* SiF3-OTi(OH)3 dissolved in water, unreacted, with the bond to be attacked shown as a dash: ωB97M-V/SMD//B3LYP-D4 Si-O Wiberg bond order (bond to the leaving group) 0.87, intrinsic atomic orbital charge on the central Si 2.13 e, intrinsic atomic orbital charge on the leaving O -0.95 e, HOMO energy -11.841 eV, LUMO energy (may be a diffuse state) 0.513 eV
* HfZrO4 in No. 7, pair made of a Ga-on-Hf substitution and the O vacancy, polar orthorhombic phase, Hf and Zr in alternate (001) planes, charge -2, spin 1/2, on the O site with 2 Hf and 1 Zr at a mean 2.11 Å, about C1 symmetry, nucleus: Zr with 7 O at 2.04 to 2.25 Å, 3.52 Å from the atom with the most spin: DD-PBE0 on HSE06 geometries net spin on the atom (in its Voronoi cell) 0.012 electrons